crystal	symmetry	case	theory	result
Al2As3PSr3	C2	uniaxial strain ∥ [100]: -1.2%	DFT (PBEsol)	theoretical direct gap E_g,dir 1.175 eV
Al2SSi	I-42d	-	DFT (PBEsol)	static dielectric constant ε_0 13.4
CdCl6RhTl	P312	+0.5% (10-10) biaxial strain	DFT (PBEsol)	lowest zone-center optical phonon frequency (negative if imaginary) 28.42 cm^-1
GdPdZn2Al	Imm2	-	DFT (PBEsol)	B_0 93 GPa